Simulation summary

* Ru2Al3 (space group I4/mmm), pressurized to 7.5 GPa: CHGNet 0.3.0 (machine-learned potential) average volume per atom 13.3 Å^3/atom
* ordered Sn2Ge0.5Si0.5C (space group Pm), [100] axis strained uniaxially by +3%: GGA-PBEsol average volume per atom 22.3 Å^3/atom
* FePt6Ni (space group P4/mmm): SCAN magnetization M 0.78 μB per atom
* NaCaTlSn (space group F-43m): rev-vdW-DF2 (remark: without LO-TO splitting) ω_max(Γ) 162 cm^-1
* La6Co2Pd (space group P-31m): GGA-PBEsol elastic constant C33 34.38 GPa, elastic constant C44 7.47 GPa, Hill-averaged Poisson ratio 0.301, longitudinal sound velocity vl (polycrystalline) 2.321 km s⁻¹, shear sound speed (polycrystalline) 1.239 km s⁻¹, θD from elastic constants 132.4 K
* W6Fe7 (space group R-3m): TASK magnetization M 1.25 μB per atom
* CmPd3 (space group Pm-3m): GGA-PBEsol density of electronic states g(E) within roughly 0.4 eV on either side of the Fermi level 0.610 states/eV per atom, largest on-site spin moment 6.611 Bohr magnetons
* Sb4TeSe3I4 (space group P3m1): LDA (remark: without LO-TO splitting) ω_max(Γ) 197 cm^-1
* LiNaSO4 (space group I-4): B1WC theoretical bandgap 7.39 eV
* RbMnVF6 (space group P312): PBEsol+DMFT largest long-lived d-shell local moment in the paramagnetic state 4.914 Bohr magnetons, maximum instantaneous local moment of a d shell 4.922 Bohr magnetons
* Yb2AgAuIn4 (space group Amm2), +3% uniaxial strain along [010], other dimensions held: HSE theoretical bandgap 0.00 eV
* Ni7GaAs2 (space group I4/mmm): GGA-PBEsol R(589 nm) 63.31 %, refractive index at 589 nm 2.128, imaginary part of the refractive index at 589 nm 3.663, refractive index at 193 nm 1.612, imaginary part of the refractive index at 193 nm 1.852
* Zr4AgIn3 (space group P4/mmm): rVV10 (remark: doubtful: it includes the strain energy of another functional's geometry) E_form -0.21 eV atom⁻¹
* ordered Ga0.8Al0.2As0.4Sb0.6 (space group Imm2): HSE distance from As to its farthest first-shell neighbor 2.514 angstrom
* Sc2SbSe (space group R-3m), on the lattice of Sc2SbTe: WC density of electronic states g(E) within roughly 0.2 eV on either side of the Fermi level 0.585 states/eV per atom, mean Fermi velocity ⟨vF⟩ 4.246 10⁵ m/s
* GeSb6S10 (space group R-3m), pressurized to 0.5 GPa: vdW-DF-C09 theoretical minimum direct energy gap 0.370 eV